{"compound": "methylated amorphous SiO2 as a model for SiOCH, with 2.8 Si–CH3 nm⁻² and 1.4 OH nm⁻²", "system": "reaction C-H* + RuO4 → C-(RuO4·H)* at a full inhibitor layer of butanoic acid (bound by nPrCOOH + OH* → C4H7O2* + H2O; 0.7 per nm²), lateral cell area 1.45 nm², under 10 Pa of gas", "method": "transition-state theory on HSE06-D3(BJ)//r²SCAN+rVV10", "remark": "not checked against measurements; one patch of a glass that a learned potential made; the slab may have a lower form; with estimated vibrations", "log10 of the first-order rate constant for reaction of the adsorbed species, in s⁻¹, at 250 °C": 1.6}
{"compound": "HfF4 (100)", "system": "reaction Hf(NMe2)* + F* + HNMe2(g) → Hf(NMe2)2* + HF(g) at a top Hf atom (originally bonded to 6 F), 1.52 nm² slab cell", "method": "r²SCAN+rVV10", "remark": "not checked against measurements; a state may be metastable", "ΔE of ligand uptake [eV]": 0.99}
{"compound": "LiCu2Si", "space_group": "Fm-3m", "system": "(110) top surface, current along [1-10], single crystal with fully diffuse surfaces", "method": "r²SCAN + a Boltzmann size-effect model", "remark": "not checked against measurements; its bulk resistivity comes from a calculation that missed its lab check", "295 K resistivity of a square nanowire, 5 nm × 5 nm cross-section [μΩ·cm]": 24.3, "295 K resistivity of a square nanowire, 10 nm × 10 nm cross-section [μΩ·cm]": 14.8, "295 K resistivity of a square nanowire, 20 nm × 20 nm cross-section [μΩ·cm]": 9.87}
{"compound": "Si", "system": "N–vacancy pair, charge 0, Cs symmetry, local vibrational mode: the 2nd highest of 2", "method": "DFT-r2SCAN", "fraction of the mode's kinetic energy localized on the defect's N atom": 0.79, "fraction of the mode's kinetic energy on a Si atom 1.84 Å from the defect's N atom (largest fraction among 3 such atoms)": 0.11, "2nd highest kinetic energy distribution (KED) fraction among the 3 silicon atoms 1.84 Å from the defect's nitrogen": 0.04, "kinetic energy fraction of the mode localised on the 3rd largest contributor of the 3 Si neighbours at 1.84 Å from the defect N": 0.04, "angle of the mode eigenvector to a ⟨111⟩ axis at the defect's nitrogen atom [deg]": 20}
{"compound": "tetragonal Zr2Al", "space_group": "I4/mcm", "system": "(101) single crystal, transport along [11-1], fully diffuse surface scattering (p = 0)", "method": "r²SCAN + a Boltzmann size-effect model", "remark": "not checked against measurements; its bulk resistivity comes from a calculation that missed its lab check", "295 K resistivity of a square nanowire, 5 nm × 5 nm cross-section [μΩ·cm]": 77.5, "295 K resistivity of a square nanowire, 10 nm × 10 nm cross-section [μΩ·cm]": 61.4, "295 K resistivity of a square nanowire, 20 nm × 20 nm cross-section [μΩ·cm]": 54.0}
{"compound": "freestanding ZrO2 thin film with (111) surfaces and 5 cation layers derived from the cubic P-43m structure", "system": "in-plane lattice relaxed, with areas as cut, bare, held to its symmetry", "method": "r²SCAN+rVV10", "remark": "not checked against measurements; keeps its phase only while its symmetry is held", "mean d(M–O_3c) on the lower-E_vac face [Å]": 2.19, "average net charge from Bader partitioning for oxygen bonded to 3 cations at the surface with the lower vacuum energy level [e]": -1.34, "mean d(M–O_4c) on the lower-E_vac face [Å]": 2.19, "average net charge from Bader partitioning for oxygen bonded to 4 cations at the surface with the lower vacuum energy level [e]": -1.35}
{"compound": "tetragonal Ta3Ga2", "space_group": "P4/mbm", "system": "r²SCAN geometry", "method": "HSE06 + Boltzmann transport with a constant mean free path", "remark": "the same calculation in r2SCAN missed its lab check; so anisotropic that a polycrystal's value can lie far from the mean", "295 K ordinary Hall coeff. (low field, B along a, − for electrons, + for holes) [×10⁻¹⁰ m³/C]": 4.93, "ordinary part of the weak-field Hall coefficient at 295 K for H//c (RH < 0 if electron-like) [×10⁻¹⁰ m³/C]": -2.30, "orientationally averaged weak-field ordinary Hall coefficient at 295 K [×10⁻¹⁰ m³/C]": 2.52}
{"compound": "product complex of the gas-phase protolysis Cu(iPr-amd) + HI → CuI + HiPr-amd", "system": "singlet; HiPr-amd: N,N'-diisopropylacetamidine, iPr-amd: N,N'-diisopropylacetamidinate", "method": "ωB97M-V//ωB97X-D3(BJ)", "remark": "not checked against measurements", "enthalpy relative to the separated reactants at 298 K [kJ mol⁻¹]": -302.2}
{"compound": "gaseous IrO2H", "system": "name: hydridodioxoiridium", "method": "ωB97M-V//ωB97X-D3(BJ)", "remark": "not checked against measurements; unsure, as CCSD(T) disagrees", "vertical electron affinity [eV]": 1.62, "negative-ion vertical detachment energy [eV]": 2.42}
{"compound": "9R Li", "space_group": "R-3m", "system": "grain-boundary-free, perfectly rough surfaces (p = 0), orientationally averaged", "method": "RPBE + a Boltzmann size-effect model", "remark": "not checked against measurements", "295 K resistivity of a square nanowire, 5 nm × 5 nm cross-section [μΩ·cm]": 28.8, "295 K resistivity of a square nanowire, 10 nm × 10 nm cross-section [μΩ·cm]": 19.0, "295 K resistivity of a square nanowire, 20 nm × 20 nm cross-section [μΩ·cm]": 14.1, "295 K resistivity of a square nanowire, 50 nm × 50 nm cross-section [μΩ·cm]": 11.2}
{"compound": "a shorted capacitor of wurtzite AlN (0001) between C-ended TaC(111) electrodes", "system": "8 cation planes thick, rock-salt TaC strained to fit the film, abrupt single-domain model", "method": "r²SCAN+rVV10", "remark": "this method missed its lab check; includes any change in the interface's bonding", "Φn(P away from electrode) − Φn(P toward electrode) [eV]": -1.68, "change in electron Schottky barrier height on polarization reversal, scaled to a thick film (P away from minus toward the electrode) [eV]": -1.58, "effective screening length λ_eff [Å]": -0.052}
{"compound": "amorphous InGaZnO4", "system": "In atom (neighbours O at 2.07, 2.07, 2.08, 2.17 and 2.38 Å; nearest metal In at 3.20 Å; 3.88 Å from the defect) at interstitial H (charge 0; as H on metal; nearest metals Zn at 1.7 Å, Zn at 2.0 Å, Ga at 2.7 Å, Zn at 2.9 Å and In at 3.2 Å)", "method": "DFT-r2SCAN", "remark": "a learned potential made the glass; this method's Ga and In couplings were 30 to 70% too small in two measured radicals; the isotropic part lacks core polarization; this form is never the stable one in HSE06", "isotropic hyperfine parameter a for In-115 [MHz]": -31.6, "principal ¹¹⁵In hyperfine coupling constant of least magnitude [MHz]": -30.5, "principal ¹¹⁵In hyperfine coupling constant of intermediate magnitude [MHz]": -31.8, "largest-magnitude principal value of the ¹¹⁵In hyperfine tensor [MHz]": -32.6}
{"compound": "gaseous NbEtCl4", "system": "name: tetrachloro(ethyl)niobium", "method": "binary-encounter-Bethe (BEB) theory on Hartree-Fock orbitals with an ωB97M-V threshold", "remark": "not checked against measurements; Hartree-Fock's electronic state may differ from DFT's", "total ionization cross section at an incident electron energy of 100 eV [Å²]": 20.3, "total ionization cross section at an incident electron energy of 200 eV [Å²]": 16.0, "total ionization cross section at an incident electron energy of 500 eV [Å²]": 9.30, "total ionization cross section at an incident electron energy of 1000 eV [Å²]": 5.61}
{"compound": "reaction HF* → F* + H* on IrAl(110)", "method": "non-spin-polarized r²SCAN+rVV10//rev-vdW-DF2 in VASP", "remark": "the same calculation in rev-vdW-DF2 missed its lab check; these minima needn't be the lowest", "forward energy barrier measured from the nearest reactant-side minimum along the reaction path [eV]": 0.015, "reverse barrier height measured from the first local minimum past the saddle point [eV]": 1.112}
{"compound": "a single Ni adatom on monolayer 1T-HfS2", "method": "transition-state theory on PBEsol with r²SCAN+rVV10's prefactor", "remark": "the same calculation in r2SCAN+rVV10 missed its lab check on barriers", "hop frequency per pathway in the easiest direction at 25 °C [s⁻¹]": 4.5e-07, "hop frequency per pathway in the easiest direction at 100 °C [s⁻¹]": 0.0029, "hop frequency per pathway in the easiest direction at 250 °C [s⁻¹]": 65, "hop frequency per pathway in the easiest direction at 400 °C [s⁻¹]": 17000}
{"compound": "gas-phase reaction Al(N(CH3)2)2(hfac) → Al(N(CH3)2)2 + hfac", "system": "hfac: hexafluoroacetylacetonate", "method": "optB88-vdW//PBE0-D3(BJ)", "remark": "not checked against measurements", "enthalpy change for the reaction at 298 K [kJ mol⁻¹]": 555.2}
{"compound": "a-Al2O3 (7.2 OH/nm²)", "system": "reaction O-H* + Ru(EtCp)(dmpd) → O-Ru(EtCp)* + Hdmpd (Ru(EtCp)(dmpd) = (2,4-dimethylpentadienyl)(ethylcyclopentadienyl)ruthenium), in-plane cell area 1.11 nm²", "method": "HSE06-D3(BJ)//r²SCAN+rVV10", "remark": "not checked against measurements; one patch of a glass that a learned potential made; the slab has a lower form", "E(adsorbed products) − E(separated reactants) [eV]": -0.26, "reaction energy to the fully separated products, referenced to the separated reactants [eV]": 0.59, "reaction energy for desorption of the gaseous product [eV]": 0.85}
{"compound": "hydroxylated monoclinic HfO2(-111) surface (2.3 terminal OH/nm², 2.3 bridging OH/nm²)", "system": "Hf atom (in Cl3Hf; bonded to 3 Cl, and to 3 O of the surface) of the adsorbed product of the step O-H* + HfCl4 → O-HfCl3* + HCl, surface concentration Γ = 0.76 nm⁻²", "method": "PBEsol ΔSCF on r²SCAN+rVV10 geometries", "remark": "its lab check passed, but had no case like this; the product may have lower forms; less sure for a transition metal in a compound", "XPS chemical shift of Hf 4f7/2 from the substrate component [eV]": 0.58}
{"compound": "β-Si3N4", "space_group": "P63/m", "system": "C on N's site next to C on Si's site, charge +1, on the N site with 3 Si at 1.73 Å, atom: Si with 3 N at 1.72 to 1.74 Å and 1 C at 1.93 Å, 1.9 Å from the defect", "method": "PBEsol ΔSCF on r²SCAN geometries", "remark": "such values missed their lab check; the frozen core may make Si's shifts 10 to 20% too large", "EB(Si 2p) − EB(Si 2p, perfect crystal) [eV]": 0.29}
{"compound": "bare W(110)", "system": "reaction C4H9* + H2 → C4H10 + H* at a full inhibitor layer of butanethiol (bound by BuSH → C4H9* + S* + ½ H2; 2.7 per nm²), 1.48 nm² cell, gas at 10 Pa", "method": "transition-state theory on r²SCAN+rVV10", "remark": "this method missed its lab check on layers' densities and losses", "EA (Arrhenius) for volatile product desorption at 250 °C [eV]": 0.47, "log10 of the prefactor of desorption of the gaseous product in s⁻¹ at 250 °C": 15.6, "log10 of the desorption rate constant of the gaseous product in s⁻¹ at 250 °C": 11.1}
{"compound": "decomposition of adsorbed RhCl(PF3) to adsorbed RhCl and adsorbed PF3 on Al/Rh-terminated RhAl(110)", "method": "harmonic transition-state theory on RPBE//rev-vdW-DF2", "log10 k_fwd (s⁻¹) at 200 °C": 4.4, "log10 k_fwd (s⁻¹) at 300 °C": 5.8, "log10 k_fwd (s⁻¹) at 400 °C": 6.8, "log10 kb (s⁻¹ per site, unit coverages) at 300 °C": 8.0}
{"compound": "HCOOH* → HCOO* + H* on Rh(111) already carrying 4.0 × 10¹⁴ C adatoms/cm²", "system": "slab cell with a surface area of 1.01 nm²", "method": "rev-vdW-DF2", "TS O···H distance (bond cleavage) [Å]": 1.47, "rigid-slab imaginary frequency at the first-order saddle point, given as a positive number [cm⁻¹]": 693, "net Bader charge of the adsorbate at the transition state [e]": -0.32, "ZPE correction to Ea,fwd [eV]": -0.20}
{"compound": "cubic Mo", "space_group": "Im-3m", "system": "free-standing 2.9 nm thick (110) film, d = 13 ML, current parallel to [1-1-1], T = 300 K", "method": "PBEsol on rescaled r²SCAN geometries", "remark": "not checked against measurements", "conductance per unit width in the ballistic limit (Fermi energy shifted by -0.2 eV) [G₀/nm]": 46.0, "conductance per unit width in the ballistic limit (Fermi energy shifted by -0.1 eV) [G₀/nm]": 47.7, "conductance per unit width in the ballistic limit (Fermi energy shifted by +0.1 eV) [G₀/nm]": 52.2, "conductance per unit width in the ballistic limit (Fermi energy shifted by +0.2 eV) [G₀/nm]": 56.4}
{"compound": "amorphous In-Ga-Zn oxide (In:Ga:Zn = 5:1:6)", "system": "O atom (bonded to 1 In and 2 Zn; 3.87 Å from the defect) at interstitial H (charge +1; as a hydroxyl; nearest metals Zn at 2.2 Å, Zn at 2.3 Å, Zn at 2.4 Å, In at 2.8 Å and In at 2.9 Å)", "method": "DFT-r2SCAN", "remark": "not checked against measurements; a learned potential made the glass; without the cell's charged background, about 0.2 eV higher per unit of positive charge; with the core hole its sign may differ", "initial-state ΔBE(O 1s) vs. the O mean in the defect-free film [eV]": 0.19, "defect-induced initial-state shift in the O 1s binding energy of the same atom [eV]": 0.13}
{"compound": "gas-phase dissociation MoCpH2⁺ (rearranged) → MoH2⁺ (rearranged) + Cp", "method": "ωB97M-V//ωB97X-D3(BJ)", "remark": "not checked against measurements", "dissociation energy at 0 K [eV]": 3.85}
{"compound": "diamond-cubic Ge", "space_group": "Fd-3m", "system": "Cr on Ge's site", "method": "DD-RSH-CAM", "remark": "an unsure finite-size correction; unreliable, as a larger cell changes the relaxation energy greatly; this method missed its lab check on levels", "average phonon energy for electron capture in charge state 0 [meV]": 21}
{"compound": "gas-phase reaction GeCl3(O2CH) → GeHCl3 + CO2", "method": "PBE0-D3(BJ)", "size of the imaginary frequency along the reaction coordinate at the transition state [cm⁻¹]": 555, "C···H separation in the TS structure for the bond undergoing scission [Å]": 1.370, "Ge···O separation in the TS structure for the bond undergoing scission [Å]": 2.099, "Ge···H separation in the TS structure for the nascent bond [Å]": 1.751}
{"compound": "amorphous indium gallium zinc oxide with an atomic ratio of In:Ga:Zn = 2:2:1", "system": "98 O atoms, quenched structure 1, no defects", "method": "HSE06 on r²SCAN geometries", "remark": "such values missed their lab check; a learned potential made the glass", "mean abs(C_Q) of O-17 over all sites [MHz]": 4.26, "magnitude of the ¹⁷O quadrupole coupling constant C_Q averaged over the 60 atoms with 3 metal nearest neighbors [MHz]": 5.21, "magnitude of the ¹⁷O quadrupole coupling constant C_Q averaged over the 38 atoms with 4 metal nearest neighbors [MHz]": 2.76}
{"compound": "ZnO", "system": "Re substitutional on Zn", "method": "DFT-r2SCAN", "remark": "the spin is unsure; this charge state isn't settled", "Re local moment for q = +2 (PAW sphere) [Bohr magnetons]": 1.23}
{"compound": "Si32P4O74 model of phosphosilicate glass with one phosphorus atom per eight silicon atoms", "system": "reaction P-O + H2 → P-H + H-O of one molecule with one P-O bond, attack at the P of one PO4 unit, 1.59 Å bond taken as typical, leaving O shared by 2 P with a bridging angle of 133°", "method": "PBE0-D3(BJ) on r²SCAN+rVV10 geometries", "remark": "not checked against measurements; the glass is a bond-switching model", "E(pre-reaction complex) − E(empty glass) − E(free molecule) [eV]": -0.10}
{"compound": "the reactant complex of the gas-phase insertion MoCl5 + SiH2 → Mo(SiH2Cl)Cl4", "system": "doublet", "method": "ωB97X-D3(BJ)", "length of the Mo–Cl bond that is cleaved in the reaction [Å]": 2.55, "Mayer bond order of the reaction's scissile Mo–Cl bond": 0.53, "molybdenum–silicon distance for the bond that the reaction forms [Å]": 3.10, "MBO(Mo–Si) for the bond formed during the reaction": 0.31, "silicon–chlorine distance for the bond that the reaction forms [Å]": 2.19, "MBO(Si–Cl) for the bond formed during the reaction": 0.80}
{"compound": "RuAl", "space_group": "Pm-3m", "system": "under a constant hydrostatic pressure of 4 GPa, in tension along [111], other stresses relaxed, stress and strain counted from the hydrostatic state", "method": "DFT-r2SCAN", "remark": "run without spin, though a magnetic state lies lower at the highest stress; past the first instability in r2SCAN", "lateral strain ε_lat normal to the plane containing the load axis and [1-10] at 15% longitudinal tensile strain [%]": -3.7, "lateral strain ε_lat normal to the plane containing the load axis and [1-10] at 17.5% longitudinal tensile strain [%]": -4.3, "lateral strain ε_lat normal to the plane containing the load axis and [1-10] at 20% longitudinal tensile strain [%]": -5.0, "lateral strain ε_lat normal to the plane containing the load axis and [1-10] at 22.5% longitudinal tensile strain [%]": -5.6, "lateral strain ε_lat normal to the plane containing the load axis and [1-10] at 25% longitudinal tensile strain [%]": -6.2, "lateral strain ε_lat normal to the plane containing the load axis and [1-10] at 27.5% longitudinal tensile strain [%]": -6.7}